Simulation summary

1. Ge6SiC3 in Cm, #8: PBE D(E) averaged from about 0.4 eV below to about 0.4 eV above E_F 0.075 states/eV per atom
2. ordered W0.5Mo0.5 in C2/m, #12, Mn replacing W (next to 4 Mo and 4 W), on 1 of 12 sublattice sites: r2SCAN substitutional energy 0.46 eV
3. Zr3CN2 (10-10) in P-3m1, #164, 11.3 Å thick film: PBEsol D(E) averaged from about 0.2 eV below to about 0.2 eV above E_F 0.321 states/eV per atom
4. TaW7N8 in Pm, #6, neutral vacant W site (site 2 of 7), 32-atom supercell, elemental reference states: r2SCAN+D3(BJ)-ATM+SOC (remark: doubtful: it includes the strain energy of another functional's geometry) defect formation energy -2.64 eV
5. hexagonal pentatitanium trisilicide, neutral vacant Ti site (15-fold site), simulation box of 32 atoms: r2SCAN average outward breathing displacement of the defect's nearest neighbours 0.005 Å, maximum host-atom displacement 0.043 Å
6. Au3In (100) in I4/mmm, #139, 8.3 Å thick film: PET-OMAD-S (machine-learned potential) γ_surf 0.99 J m-2
7. ordered W0.5Mo0.5Si2 (100) in C2/m, #12, 7.8 Å thick film: PBEsol WF 4.52 eV
8. Ta5NbN3 in Cm, #8, O replacing N (site 2 of 2), on 1 of 9 sublattice sites: r2SCAN D(E) averaged from about 0.4 eV below to about 0.4 eV above E_F 0.378 states/eV per atom
9. InGaSe2 in R3m, sheet, 1 layer: r2SCAN+rVV10 theoretical band-gap energy 2.02 eV
10. CuSc (010) in Cmcm, #63, 19.8 Å thick film: PBEsol WF 3.52 eV
11. Sn3ZnO4 in Pmm2, Cl substituting for O (next to 2 Zn), 1 in 16: r2SCAN+D3(BJ)-ATM (remark: doubtful: it includes the strain energy of another functional's geometry) substitutional energy 2.14 eV
12. beta-silicon nitride, neutral vacant N site (site 2 of 2), simulation box of 28 atoms: GFN1-xTB (tight binding) theoretical energy gap between occupied and unoccupied states 0.000 eV
13. Cu2GaAlO4 (11-20) in P-3m1, #164, 4.4 Å thick film: PBE ionization potential 4.54 eV
14. BiSbSeTe2 in P1, #1, neutral vacant Se site (next to 2 Bi and 1 Sb), simulation box of 30 atoms: LDA theoretical largest gap near E_F 0.297 eV, theoretical energy gap between occupied and unoccupied states 0.297 eV
15. Tl3AsSe2S in Cm: r2SCAN mean atomic volume 29.4 Å³ per atom
16. Sn6As3I2Cl in C2/m: r2SCAN D(E) averaged from about 0.4 eV below to about 0.4 eV above E_F 0.094 states/eV per atom